Al2O3 on In0.5Ga0.5As(001) (cation-term.), O atom (bonded to 3 Al at 1.75 to 1.84 Å; 1.7 Å from the defect's centre; 2.2 Å into the amorphous Al2O3 from the interface) at an O vacancy (charge +2; 1.7 Å into the amorphous Al2O3 from the interface) in a stack
functional: PBEsol ΔSCF on HSE06 geometries
remark: atoms' shifts narrowly missed their lab check; one small model of the interface; the alloy is an ordered stand-in
ΔEB(O 1s) relative to the same atom in the defect-free system: 2.68 eV
O 1s ΔBE, initial-state part (with defect minus without, same atom): 2.31 eV
O 1s ΔBE, final-state part (with defect minus without, same atom): 0.37 eV

a-HfO2/1L-WSe2 heterostructure, O atom (bonded to 3 Hf at 1.96 to 2.24 Å; 1.9 Å from the defect's centre; 3.8 Å into the amorphous HfO2 from the interface) at an O vacancy (charge +2; 4.2 Å into the amorphous HfO2 from the interface) in a stack
functional: PBEsol ΔSCF on HSE06+D3(BJ) geometries
remark: atoms' shifts narrowly missed their lab check; one small model of the interface; atoms move off their sites
ΔEB(O 1s) relative to the same atom in the defect-free system: 0.80 eV
O 1s ΔBE, initial-state part (with defect minus without, same atom): 0.76 eV
O 1s ΔBE, final-state part (with defect minus without, same atom): 0.04 eV

silylated SiO2 (α-cristobalite, (101) face) with 2.4 –OSi(CH₃)₃ and 2.4 residual OH per nm², O atom (in a molecule with no bond to the surface; bonded to C; accepting an H bond from O) of intact adsorbed benzaldehyde, coverage 0.61 per nm²
functional: r2SCAN ΔSCF on r2SCAN+rVV10 geometries
remark: not checked against measurements; one of several forms of this termination; at best metastable, as a reacted form is lower
core-level O 1s binding-energy shift (relative to O bonded to C in gaseous benzaldehyde): -0.30 eV
initial-state part of the O 1s shift (relative to O bonded to C in gaseous benzaldehyde): 0.68 eV
final-state (screening) part of the O 1s shift (relative to O bonded to C in gaseous benzaldehyde): -0.98 eV

OH-terminated anatase TiO2(001) (4.7 terminal OH nm⁻²), O atom (in C4H10AlO; bonded to C and Al; accepting an H bond from O) of the adsorbed product of the step O-H* + AlMe2(OiPr) → O-AlMe(OiPr)* + CH4, coverage 0.78 per nm²
functional: HSE06 ΔSCF on r2SCAN+rVV10 geometries
remark: not checked against measurements; the real surface's full reconstruction is left out; the product may have lower forms
shift in oxygen 1s binding energy from that of oxygen bonded to carbon and aluminum in dimethylaluminium isopropoxide vapour: 0.14 eV

amorphous oxide of In and Ga in the atomic ratio 1:2, O atom (neighbours Ga at 1.84 Å (which has 4 O), In at 2.02 Å (4 O), In at 2.25 Å (4 O); 3.62 Å from the defect) at an O vacancy holding one H (charge -1; as H on metal; the missing O was bonded to 1 In and 2 Ga; nearest metals Ga at 1.6 Å, In at 1.7 Å, Ga at 2.1 Å, Ga at 3.2 Å and Ga at 3.8 Å)
functional: r2SCAN ΔSCF
remark: not checked against measurements; a learned potential made the glass; metals trap two of the electrons, and in HSE06 such forms are almost never as stable as charge +1; without the cell's charged background, about 0.2 eV higher per unit of positive charge
oxygen 1s core-level binding energy minus its mean value in the film without defects: -0.18 eV

Si(111) surface with each topmost Si atom capped by one CH3, O atom (in HO2Ru; bonded to Ru) of reacted RuO4 (split into HORu (with H from the slab, on C) and 3 × O (on Si)), coverage 0.87 per nm²
functional: PBEsol ΔSCF on r2SCAN+rVV10 geometries
remark: not checked against measurements; other products may be lower; less sure, as electrons probably drifted into a level that the hole pulls down
O 1s binding energy minus that of O bonded to Ru in gaseous RuO4: -5.48 eV

amorphous oxide of In and Zn in the atomic ratio 1:3, O atom (neighbours Zn at 1.95 Å (which has 4 O), Zn at 2.14 Å (5 O), In at 2.24 Å (5 O), In at 2.27 Å (6 O)), defect-free, quenched sample 6
functional: LAK ΔSCF on r2SCAN geometries
remark: not checked against measurements; a learned potential made the glass
oxygen 1s core-level binding energy minus its mean value in the film without defects: -0.01 eV

amorphous In-Ga-Zn-O (In:Ga:Zn = 2:1:2), O atom (neighbours In at 2.09 Å (which has 4 O), In at 2.12 Å (5 O), Zn at 2.17 Å (4 O), In at 2.18 Å (5 O); 2.32 Å from the defect) at an O vacancy (charge +2; the missing O was bonded to 2 In, 1 Ga and 1 Zn; nearest metals Ga at 2.1 Å, Zn at 2.4 Å, In at 2.4 Å, In at 2.7 Å and Ga at 3.0 Å)
functional: HSE06 ΔSCF on r2SCAN geometries
remark: not checked against measurements; a learned potential made the glass; includes a lasting rearrangement of the glass; without the cell's charged background, about 0.2 eV higher per unit of positive charge
oxygen 1s core-level binding energy minus its mean value in the film without defects: 0.54 eV

hexagonal La2O3 (P-3m1), Sr on La's site next to Zr on La's site, charge 0, atom: O with 1 Zr at 2.07 Å, 2 La at 2.38 Å and 1 Sr at 2.45 Å, 2.1 Å from the defect
functional: r2SCAN ΔSCF
remark: such values missed their lab check
O 1s XPS chemical shift vs. the equivalent site in the defect-free crystal: 0.31 eV
ΔEB(O 1s) relative to the perfect-crystal O site average: 0.44 eV
O 1s BE shift due to initial-state effects, relative to the same lattice site in the pristine bulk: 0.18 eV
ΔEB(O 1s) due to final-state effects (vs. the same site in the pristine host): 0.13 eV

Si4O5N2 on Si(001), O atom (bonded to 2 Si at 1.62 to 1.63 Å with an angle of 151°; 2.3 Å from the defect's centre; 0.3 Å into the amorphous Si4O5N2 from the interface) at interstitial H (charge +1; 1.3 Å into the Si from the interface) in a stack
functional: PBEsol ΔSCF on HSE06 geometries
remark: atoms' shifts narrowly missed their lab check; one small model of the interface
O 1s chemical shift from the average binding energy in the bulk-like region of the amorphous Si4O5N2 in the absence of the defect: -0.21 eV
O 1s initial-state shift with respect to the average binding energy in the interior of the amorphous Si4O5N2 without the defect: 0.65 eV
final-state contribution to the O 1s core-level shift relative to the mean line inside defect-free amorphous Si4O5N2: -0.86 eV

amorphous oxide of In and Ga in the atomic ratio 2:1, O atom (of a hydroxyl; neighbours In at 2.20 Å (which has 6 O), In at 2.20 Å (7 O), In at 2.48 Å (6 O); H at 0.989 Å; 0.99 Å from the defect) at interstitial H (charge +1; as a hydroxyl; nearest metals In at 2.5 Å, In at 2.6 Å, Ga at 2.6 Å, In at 3.0 Å and In at 3.3 Å)
functional: LAK ΔSCF on r2SCAN geometries
remark: a learned potential made the glass; without the cell's charged background, about 0.2 eV higher per unit of positive charge
oxygen 1s core-level binding energy minus its mean value in the film without defects: 1.43 eV

HfO2 (monoclinic, (001) orientation) on SiO2 (amorphous), O atom (bonded to 1 H at 0.98 Å and 2 Hf at 2.04 to 2.17 Å; bonded to the added H; 0.7 Å into the monoclinic HfO2 from the interface) at interstitial H (charge +1; 0.2 Å into the monoclinic HfO2 from the interface) in a stack
functional: PBEsol ΔSCF on HSE06 geometries
remark: atoms' shifts narrowly missed their lab check; one small model of the interface
ΔEB(O 1s) relative to the same atom in the defect-free system: 2.11 eV
O 1s ΔBE, initial-state part (with defect minus without, same atom): 1.42 eV
O 1s ΔBE, final-state part (with defect minus without, same atom): 0.69 eV

amorphous oxide of In and Ga in the atomic ratio 1:1, hydroxyl's O at an O vacancy holding two H (charge +2)
functional: r2SCAN ΔSCF
remark: a learned potential made the glass; without the cell's charged background, about 0.2 eV higher per unit of positive charge; some sites aren't minima in HSE06
average O 1s chemical shift from the mean oxygen binding energy in the defect-free film (8 sites): 1.48 eV
O 1s core-level binding energy shift relative to the O average in the defect-free film (minimum over 8 sites): 1.18 eV
shift in O 1s core-electron binding energy (ΔCEBE) from the O average of the film without defects, maximum of 8 sites: 1.67 eV

periclase (MgO), gallium atom occupying a magnesium lattice site next to a magnesium-site vacancy, charge -1, atom: O with 1 Ga at 1.96 Å and 4 Mg at 2.00 to 2.15 Å, 2.0 Å from the defect
functional: r2SCAN ΔSCF
remark: such values missed their lab check
O 1s core-electron binding energy shift (ΔCEBE) relative to the pristine lattice: -0.51 eV
O 1s BE shift due to initial-state effects, relative to the perfect lattice: -0.34 eV
final-state relaxation contribution to the O 1s BE shift from the perfect-lattice value: -0.17 eV

amorphous Al2O3 film on a β-Ga2O3(-201) substrate, O atom (bonded to 3 Al at 1.78 to 1.93 Å; 2.3 Å from the defect's centre; 4.6 Å into the amorphous Al2O3 from the other interface) at an O vacancy (charge 0; 5.4 Å into the amorphous Al2O3 from the interface) in a stack
functional: PBEsol ΔSCF on HSE06 geometries
remark: atoms' shifts narrowly missed their lab check; one small model of the interface; the glass has partly ordered
ΔEB(O 1s) relative to the same atom in the defect-free system: -0.49 eV
O 1s ΔBE, initial-state part (with defect minus without, same atom): -0.42 eV
O 1s ΔBE, final-state part (with defect minus without, same atom): -0.07 eV

amorphous In-Ga-Zn oxide (In:Ga:Zn = 4:1:1), O atom (neighbours Ga at 1.85 Å (which has 4 O), In at 2.06 Å (5 O), In at 2.14 Å (5 O); 2.33 Å from the defect) at an O vacancy (charge +2; the missing O was bonded to 2 In and 1 Ga; nearest metals In at 2.5 Å, Ga at 2.6 Å, In at 2.6 Å, In at 3.2 Å and In at 3.5 Å)
functional: r2SCAN ΔSCF
remark: not checked against measurements; a learned potential made the glass; without the cell's charged background, about 0.2 eV higher per unit of positive charge
oxygen 1s core-level binding energy minus its mean value in the film without defects: 0.77 eV

hydroxylated rutile SnO2(110) with surface densities of 4.7 terminal and 4.7 bridging OH per nm², O atom (in CHO2; bonded to C, and to Sn of the surface) of the adsorbed product of the step OH* + HCOOH → O2CH* + H2O, coverage 0.78 per nm²
functional: PBEsol ΔSCF on r2SCAN+rVV10 geometries
remark: not checked against measurements; the product may have lower forms
O 1s binding energy minus that of O bonded to C in gaseous HCOOH: -1.60 eV

HfO2/SiO2 dielectric stack on the (001) surface of Si0.75Ge0.25 constrained in plane to the Si lattice constant, O atom (bonded to 2 Si at 1.63 to 1.65 Å with an angle of 137°; 2.5 Å from the defect's centre; at the Si0.75Ge0.25/SiO2 interface at the channel's lower face) at interstitial H (charge -1; 1.3 Å into the amorphous SiO2 from the Si0.75Ge0.25/SiO2 interface at the channel's lower face) in a stack
functional: HSE06 ΔSCF
remark: atoms' shifts narrowly missed their lab check; one small model of the interface; the alloy is an ordered stand-in
O 1s CLS vs. the average BE in the interior of the defect-free a-SiO2 layer atop the channel: -1.64 eV

bare In0.5Ga0.5As(110) surface, O atom (bonded to Ru, and to Ga and In of the surface) of intact adsorbed RuO4, coverage 0.69 per nm²
functional: r2SCAN ΔSCF on r2SCAN+rVV10 geometries
remark: not checked against measurements; the alloy is an ordered stand-in; a bond of the surface opens; less sure, as electrons probably drifted into a level that the hole pulls down
O 1s binding energy minus that of O bonded to Ru in gaseous RuO4: -4.12 eV
final-state contribution to the O 1s core-level shift relative to O bonded to Ru in gas-phase RuO4: -2.33 eV

a-Al2O3/1L-MoS2 heterostructure, O atom (bonded to 2 Al at 1.73 to 1.76 Å with an angle of 116°; 3.5 Å from the defect's centre; 1.7 Å into the amorphous Al2O3 from the interface) at an O dangling bond (backed by two Al) (charge +1; 0.1 Å into the amorphous Al2O3 from the interface) in a stack
functional: HSE06 ΔSCF on HSE06+D3(BJ) geometries
remark: atoms' shifts narrowly missed their lab check; one small model of the interface; includes a wider rearrangement of the stack; atoms move off their sites; the defect has rebonded away from its first site
O 1s chemical shift from the average binding energy in the bulk-like region of the amorphous Al2O3 in the absence of the defect: -1.13 eV

amorphous In-Ga-Zn oxide (In:Ga:Zn = 1:1:2), O atom (neighbours Ga at 1.79 Å (which has 4 O), Zn at 1.97 Å (4 O), In at 2.06 Å (5 O); 2.7 Å from the defect) at an O vacancy (charge +2; the missing O was bonded to 2 Ga and 1 Zn; nearest metals Zn at 2.6 Å, Ga at 2.9 Å, Ga at 3.0 Å, Zn at 3.1 Å and Zn at 3.2 Å)
functional: r2SCAN ΔSCF
remark: not checked against measurements; a learned potential made the glass; includes a lasting rearrangement of the glass; without the cell's charged background, about 0.2 eV higher per unit of positive charge
oxygen 1s core-level binding energy minus its mean value in the film without defects: 0.87 eV

HfZrO4 (Pc), Al on Zr's site next to Y on Zr's site, polar orthorhombic phase, Hf and Zr in alternate (001) planes, charge 0, atom: O with 1 O at 1.50 Å, 1 Al at 1.88 Å and 1 Hf at 2.31 Å, 1.9 Å from the defect
functional: PBEsol ΔSCF on r2SCAN geometries
remark: such values missed their lab check; less sure, as charge may have moved towards the hole
O 1s XPS chemical shift vs. the equivalent site in the defect-free crystal: 2.60 eV
ΔEB(O 1s) relative to the perfect-crystal O site average: 2.38 eV

monoclinic ZrO2 (P21/c, #14), niobium atom occupying a zirconium lattice site next to an yttrium atom occupying a zirconium lattice site, charge 0, atom: O with 1 Nb at 1.89 Å, 1 Zr at 2.20 Å and 1 Y at 2.24 Å, 1.9 Å from the defect
functional: PBEsol ΔSCF on r2SCAN geometries
remark: such values missed their lab check
O 1s XPS chemical shift vs. the equivalent site in the defect-free crystal: 0.16 eV
ΔEB(O 1s) relative to the perfect-crystal O site average: -0.06 eV

amorphous oxide of Ga and Zn in the atomic ratio 2:1, O atom (neighbours Ga at 1.92 Å (which has 5 O), Ga at 1.94 Å (3 O), Zn at 2.02 Å (4 O), Zn at 2.08 Å (5 O); 2.94 Å from the defect) at an O vacancy holding two H (charge 0; as two H on metals; the missing O was bonded to 2 Ga and 2 Zn; nearest metals Ga at 2.2 Å, Ga at 2.4 Å, Zn at 2.5 Å, Zn at 2.6 Å and Ga at 3.6 Å)
functional: r2SCAN ΔSCF
remark: not checked against measurements; a learned potential made the glass
oxygen 1s core-level binding energy minus its mean value in the film without defects: -0.06 eV

amorphous In-Ga-Zn-O (In:Ga:Zn = 3:1:1), O atom (neighbours In at 2.02 Å (which has 5 O), In at 2.07 Å (5 O), In at 2.31 Å (5 O); 2.58 Å from the defect) at interstitial H (charge -1; as H on metal; nearest metals Zn at 1.6 Å, In at 2.3 Å, In at 2.6 Å, Zn at 3.7 Å and Ga at 3.7 Å)
functional: HSE06 ΔSCF on r2SCAN geometries
remark: not checked against measurements; a learned potential made the glass; usually not the lowest form at this charge; includes a lasting rearrangement of the glass; without the cell's charged background, about 0.2 eV higher per unit of positive charge
oxygen 1s core-level binding energy minus its mean value in the film without defects: -0.55 eV

amorphous In-Ga-Zn-O (In:Ga:Zn = 3:2:1), O atom (neighbours Ga at 1.91 Å (which has 3 O), Ga at 2.06 Å (6 O), In at 2.16 Å (4 O), In at 2.29 Å (6 O); 3.27 Å from the defect) at an O vacancy holding one H (charge -1; as H on metal; the missing O was bonded to 1 In, 2 Ga and 1 Zn; nearest metals Ga at 1.8 Å, In at 1.9 Å, Ga at 2.3 Å, Zn at 2.3 Å and Ga at 3.5 Å)
functional: LAK ΔSCF on r2SCAN geometries
remark: not checked against measurements; a learned potential made the glass; metals trap two of the electrons, and in HSE06 such forms are almost never as stable as charge +1; without the cell's charged background, about 0.2 eV higher per unit of positive charge
oxygen 1s core-level binding energy minus its mean value in the film without defects: 0.08 eV

amorphous In-Ga-Zn-O (In:Ga:Zn = 2:1:3), O atom (neighbours Ga at 1.84 Å (which has 4 O), In at 2.01 Å (4 O), In at 2.31 Å (6 O)), defect-free, quenched sample 6
functional: HSE06 ΔSCF on r2SCAN geometries
remark: not checked against measurements; a learned potential made the glass
oxygen 1s core-level binding energy minus its mean value in the film without defects: 0.14 eV

HfO2/SiO2 on Si(001), O atom (bonded to 3 Hf at 2.01 to 2.21 Å; 0.3 Å from the defect's centre; 3.2 Å into the amorphous HfO2 from the SiO2/HfO2 interface nearest the channel's upper face) at an O vacancy (charge +2; 3.5 Å into the amorphous HfO2 from the SiO2/HfO2 interface nearest the channel's upper face) in a stack
functional: HSE06 ΔSCF
remark: atoms' shifts narrowly missed their lab check; one small model of the interface; atoms move off their sites; the defect has rebonded away from its first site; a final state kept from drawing electrons into an empty level; includes this model's interface dipole
O 1s CLS vs. the average BE in the interior of the defect-free a-SiO2 layer atop the channel: -0.89 eV

bare Ta(110), O atom (bonded to H and C, and to Ta of the surface) of intact adsorbed acetylacetone (enol), coverage 0.81 per nm²
functional: PBEsol ΔSCF on r2SCAN+rVV10 geometries
remark: not checked against measurements
core-level O 1s binding-energy shift (relative to O bonded to H and C in gaseous Hacac, after adding the adsorbate-free surface's work function): -0.17 eV

cubic Y2O3, zirconium atom occupying an yttrium lattice site next to an oxygen-site vacancy, charge +1, on the Y site with 6 O at 2.25 to 2.33 Å, atom: O with 1 Zr at 2.08 Å and 3 Y at 2.33 to 2.39 Å, 2.1 Å from the defect
functional: PBEsol ΔSCF on r2SCAN geometries
remark: such values missed their lab check
O 1s core-electron binding energy shift (ΔCEBE) relative to the pristine lattice: 0.54 eV

hydroxylated (001) face of monoclinic-phase HfO2 bearing 7.6 bridging OH groups per square nanometer, O atom (bonded to H and O; accepting an H bond from O, donating an H bond to O) of intact adsorbed H2O2, coverage 0.95 per nm²
functional: PBEsol ΔSCF on r2SCAN+rVV10 geometries
remark: not checked against measurements; less sure, as electrons probably drifted into a level that the hole pulls down
ΔBE(O 1s) vs. O bonded to H and O in H2O2(g): -2.56 eV

Si0.5Ge0.5(100)-(2×1), with one Cl on each dimer atom, O atom (in O3Ru; bonded to Ru, and to Si of the surface) of reacted RuO4 (split into O2Ru (on Ge and Si), O (on Ge and Si) and O (on Si)), coverage 0.82 per nm²
functional: r2SCAN ΔSCF on r2SCAN+rVV10 geometries
remark: not checked against measurements; one random arrangement of the alloy; other products may be lower
O 1s binding energy minus that of O bonded to Ru in gaseous RuO4: -3.13 eV
initial-state term of ΔEB(O 1s) relative to O attached to Ru in RuO4 gas: -1.50 eV
final-state contribution to the O 1s core-level shift relative to O bonded to Ru in gas-phase RuO4: -1.63 eV